Simulation summary

Task: estimate the DFT-PBEsol result for CsKAg2TiTe4 in No. 28 (remark: doubtful).
Answer: electron effective mass m* 1.45 mₑ

Task: estimate the MACE-MPA-0 (machine-learned potential) result for neutral interstitial O in Hf2GeSiO8 in No. 82 (24-atom supercell, referenced to the pure elements).
Answer: formation energy E_f 2.5 eV

Q: What does DFT-PBE give for Ta3NbCr2N6 in P3?
A: The density of electronic states g(E) within roughly 0.4 eV on either side of the Fermi level is 0.331 states/eV per atom and the spin polarization near the Fermi level is 58.65 %.

Q: What does r2SCAN+D4 give for the (11-20) surface of wurtzite CdO in P63mc (7.3 Å film) (remark: doubtful: it includes the strain energy of another functional's geometry)?
A: The γ_surf is 1.1 J/m2.
Experimentally, CdO (Fm-3m) has a mean surface energy of 0.5 J/m² (rough surface enthalpy from heat of dissolution of powder, heat of solution calorimetry).

Q: What does DFT-PBEsol give for the RhPtAl2 (110) surface in No. 123 (thickness t = 6.6 Å)?
A: The density of electronic states g(E) within roughly 0.2 eV on either side of the Fermi level is 0.327 states/eV per atom.

Q: What does DFT-PBEsol give for MgLa2TiO6 in No. 14?
A: The formation energy per atom is -3.4 eV per atom.

Task: estimate the DFT-PBE result for the Fe2Ni3 (100) surface in No. 12 (thickness t = 10.8 Å).
Answer: nearest-neighbor distance averaged over all atoms 2.454 Å, extent of the slab's atomic coordinates along the surface normal 9.861 Å and shortest interatomic distance 2.403 Å

Q: What does DFT (r2SCAN) give for the CaPtGa (010) surface in No. 62 (thickness t = 4.4 Å)?
A: The work function φ is 2.6 eV.

Q: What does DFT-PBEsol give for a neutral Sb vacancy in cubic K3Sb in Fm-3m (32-atom cell)?
A: The mean outward relaxation of the nearest neighbours around the defect is -0.038 Å and the largest displacement of a host atom is 0.302 Å.

Task: estimate the SevenNet-0 (machine-learned potential) result for Ba2P in R-3m (remark: doubtful: it relaxed to a cell whose proportions differ from the given one's by over 8%).
Answer: formation energy per atom -1.0 eV per atom

Q: What does rigid-ion Morse (force field) give for the LiFeO2 (11-20) surface in No. 166 (thickness t = 8.4 Å)?
A: The γ_surf is 3.2 J/m2.

Task: estimate the DFT-PBEsol result for WCu in No. 129.
Answer: volume 14 Å3/atom